Simulation summary

Compound & Space group & System & Functional & Remark & Result \\
\hline
CuAu-ordered Ga$_{0.5}$Al$_{0.5}$As & - & $\mathrm{Ag_{Ga}}$ defect, ordered alloy, chemical potentials referenced to the elemental phases & HSE & not checked against measurements & ΔH$_{f}$ (E$_{F}$ = E$_{VBM}$ + E$_{g}$/2) 2.35 eV; equilibrium charge state for a mid-gap Fermi level -2 e; formation energy (charge +1, Fermi level at VBM) 2.93 eV; formation energy (charge 0, Fermi level at VBM) 2.94 eV; formation energy (charge -1, Fermi level at VBM) 3.40 eV; formation energy (charge -2, Fermi level at VBM) 4.20 eV \\
monoclinic hafnium oxide & P2$_{1}$/c, #14 & $\mathrm{Rh_{i}}$ defect, total spin moment of 0 μB in the +3 charge state and 1 μB in the +2 charge state & HISS + one-dimensional multiphonon theory with HSE06 coupling & a lower electronic state was found; an unsure charge correction; the host also self-traps holes; the repulsion is overstated; depends on where the coupling is taken; such values missed their lab check badly, and real capture can be far faster & hole capture cross-section σ$_{p}$ at 300 K via direct multiphonon emission, defect charge q = +2 before capture 6e-22 cm² \\
baddeleyite (zirconia) & - & $\mathrm{Bi_{Zr}}$ defect, q = +1 & r²SCAN & such values missed their lab check & initial-state O 1s ΔBE referenced to the defect-free host (1 atom, distance to defect center 2.1 Å, algebraic minimum over 2 nonequivalent sites at that distance) 0.67 eV; oxygen 1s initial-state chemical shift in binding energy, referenced to the perfect lattice and averaged over the 2 atoms in the higher-valued of 2 distinct sets lying 2.1 Å from the centre of the defect 0.77 eV; oxygen 1s initial-state chemical shift in binding energy, referenced to the perfect lattice and averaged over the 2 atoms in the lower-valued of 2 distinct sets lying 2.2 Å from the centre of the defect 0.55 eV; initial-state chemical shift of the oxygen 1s binding energy, referenced to the perfect lattice, for the atom with the higher value of 2 distinct kinds lying 2.2 Å from the centre of the defect 0.61 eV; initial-state O 1s core-level binding energy shift relative to the pristine crystal for an atom 2.3 Å from the defect center 0.31 eV; initial-state O 1s core-level binding energy shift relative to the pristine crystal for an atom 3.6 Å from the defect center 0.18 eV \\
4H-silicon carbide & - & $\mathrm{F_{i}}$–$\mathrm{B_{Si}}$, ground-state configuration in each charge state & r²SCAN & the pair may not be bound; not checked against measurements & defect relaxation volume in charge state -2 at E$_{F}$ = E$_{VBM}$ 3.4 Å3; trace of the relaxation volume tensor for q = -2, E$_{F}$ at the CBM 2.7 Å3; rate of change of the formation energy with equibiaxial tensile strain in (001), charge -2, Fermi level at the top of the valence band -14 meV/%; strain sensitivity of the defect formation energy under [100] uniaxial tensile stress, signed minimum over orientations (q = -2, Fermi level at VBM) -7 meV/%; strain coefficient of the formation energy (tension positive) for uniaxial loading along [100] with free lateral relaxation, most positive over orientations, charge -2, Fermi level at E$_{V}$ -5 meV/% \\